Calculated properties

A15 V₃Sn, Mg substituting for Sn (Mg_Sn), 1 in every 8 substituted
functional: r2SCAN+SOC
density of states within about 0.4 eV of the Fermi level: 1.319 states/eV per atom

ordered Sn₀.₃Ge₀.₇ (I4̄m2, No. 119), neutral Sn vacancy defect (Vac_Sn) (next to 4 Sn), supercell of 30 atoms
functional: SCAN
density of states within about 0.4 eV of the Fermi level: 0.140 states/eV per atom

Ca₂Pt₂Sn (C2/m, No. 12)
functional: r2SCAN+D3(BJ)
density of states within about 0.4 eV of the Fermi level: 0.434 states/eV per atom

ordered Sn₀.₁Ge₀.₈Si₀.₁ (R3m, No. 160), C substituting for Ge (C_Ge) (site 4 of 8), 1 in every 24 substituted
functional: GFN1-xTB (tight binding)
density of states within about 0.4 eV of the Fermi level: 0.145 states/eV per atom

Sr2IrCoSi2 (P-4m2), Fe substituting for Ir, 1 in 4
functional: r2SCAN+rVV10
density of states within about 0.4 eV of the Fermi level: 0.533 states/eV per atom

T′-La₄Ni₃O₈, Si substituting for Ni (Si_Ni) (site 1 of 2), 1 in every 6 substituted
functional: DFT (PBEsol)
remark: doubtful: the cell isn't fully relaxed
density of states within about 0.4 eV of the Fermi level: 0.204 states/eV per atom
spin polarisation near the Fermi level: -37.87 %
net spin moment of the cell: 2.359 μB
largest spin moment on one atom: 0.786 μB

Ti₃Pd₅ (P4/mmm, No. 123)
functional: WC
density of states within about 0.4 eV of the Fermi level: 0.769 states/eV per atom

YHfGe (P4/nmm, No. 129), Sc substituting for Hf (Sc_Hf), 1 in every 8 substituted
functional: r2SCAN+SOC
density of states within about 0.4 eV of the Fermi level: 0.702 states/eV per atom

ordered Mg₀.₇₅Zn₀.₂₅Ga (P1̄, No. 2), neutral Ga-on-Zn antisite defect (Ga_Zn), supercell of 32 atoms
functional: hybrid DFT (HSE06)
density of states within about 0.4 eV of the Fermi level: 0.311 states/eV per atom

TaVFe₄ (F4̄3m, No. 216), Ru substituting for Fe (Ru_Fe), 1 in every 16 substituted
functional: optB88-vdW
remark: doubtful
density of states within about 0.4 eV of the Fermi level: 1.402 states/eV per atom
spin polarisation near the Fermi level: -4.12 %
net spin moment of the cell: 9.449 μB
largest spin moment on one atom: 0.939 μB

La₂PtGa (P2₁/m, No. 11), neutral N interstitial (Nᵢ), supercell of 32 atoms
functional: hybrid DFT (HSE06)
density of states within about 0.4 eV of the Fermi level: 0.696 states/eV per atom

ZrNbV₄ (F4̄3m, No. 216), Mo substituting for vanadium (Mo_V), 1 in every 16 substituted
functional: DFT (r2SCAN)
density of states within about 0.4 eV of the Fermi level: 1.463 states/eV per atom

NiCu5Al2 (P4/mmm), neutral Al vacancy (next to 8 Cu and 4 Ni), 32-atom cell
functional: DFT (PBEsol)
density of states within about 0.4 eV of the Fermi level: 0.390 states/eV per atom

ordered Ta₀.₅Nb₀.₅Co₃ (P4/mmm, No. 123)
functional: DFT (r2SCAN)
density of states within about 0.4 eV of the Fermi level: 0.845 states/eV per atom
energy of mixing from TaCo3 and NbCo3 in the Pm-3m structure: 0.231 meV/atom

Mg₂RhAl₄Ge₂ (C2/m, No. 12), neutral Al vacancy defect (Vac_Al), supercell of 36 atoms
functional: hybrid DFT (HSE06)
density of states within about 0.4 eV of the Fermi level: 0.161 states/eV per atom

Y₈CuSe₇ (I4/mmm, No. 139), Te substituting for Se (Te_Se) (site 2 of 2), 1 in every 14 substituted
functional: DFT (LDA)
density of states within about 0.4 eV of the Fermi level: 0.494 states/eV per atom

TiCuGeSi (P4/nmm), neutral Cu-on-Si antisite, 32-atom cell
functional: HSEsol
density of states within about 0.4 eV of the Fermi level: 0.378 states/eV per atom

Ba₅Ge₂Bi (I4/mcm, No. 140), neutral Ba vacancy defect (Vac_Ba) (8-fold site), supercell of 32 atoms
functional: hybrid DFT (HSE06)
density of states within about 0.4 eV of the Fermi level: 0.309 states/eV per atom

LaRhGa₄Si₂ (P4/mmm, No. 123)
functional: DFT (PBEsol)
density of states within about 0.4 eV of the Fermi level: 0.362 states/eV per atom
shear modulus (Hill average): 37.78 GPa
Young's modulus (Hill average): 100.9 GPa
elastic constant C11: 145.5 GPa
elastic constant C12: 79.04 GPa
elastic constant C13: 80.46 GPa

TiAu₂ (I4/mmm, No. 139)
functional: WC
density of states within about 0.4 eV of the Fermi level: 0.673 states/eV per atom
spin polarisation near the Fermi level: 21.90 %
largest spin moment on one atom: 0.245 μB

BaMg₅Al₂ (Immm, No. 71), Si substituting for Al (Si_Al), 1 in every 16 substituted
functional: hybrid DFT (HSE06)
density of states within about 0.4 eV of the Fermi level: 0.349 states/eV per atom

Pd2AuIn (P4/mmm), Zn substituting for Au, 1 in 8
functional: hybrid DFT (HSE06)
density of states within about 0.4 eV of the Fermi level: 0.195 states/eV per atom

NbCo (Pnma, No. 62)
functional: DFT (r2SCAN)
density of states within about 0.4 eV of the Fermi level: 0.727 states/eV per atom

SrAgVTe₃ (P2₁/m, No. 11), neutral vanadium-on-Te antisite defect (next to 1 Ag and 2 V), supercell of 24 atoms
functional: hybrid DFT (HSE06)
density of states within about 0.4 eV of the Fermi level: 0.033 states/eV per atom
spin polarisation near the Fermi level: 79.64 %
net spin moment of the cell: 13 μB
largest spin moment on one atom: 2.794 μB